Simulation summary

When interstitial H near the interface of amorphous Al2O3 on amorphous In3GaZn2O8 (0.5 Å into the amorphous In3GaZn2O8 from interface 1, bonded to 1 O at charge +1, bonded to 1 In + 1 Zn at charge -1) is calculated with HISS (remark: one site in one model; one charge is only metastable; its depth differs with its charge; the same calculation in HSE06 missed its lab check), the transition level above valence band of amorphous In3GaZn2O8 (+1/0) is 5.56 eV. When W on In's site with added H near the interface of amorphous HfO2 on amorphous In3GaZn2O8 (3.0 Å into the amorphous In3GaZn2O8 from interface 1) is calculated with DFT-HSE06 (remark: one site in one model; one charge is only metastable; the glass itself may hold the carrier; the passivant doesn't stay bonded at the defect; this method missed its lab check), the transition level above valence band of amorphous In3GaZn2O8 (+4/+3) is 2.27 eV, the transition level above valence band of amorphous In3GaZn2O8 (+3/+2) is 2.64 eV and the transition level above valence band of amorphous In3GaZn2O8 (+3/+1) is 2.46 eV.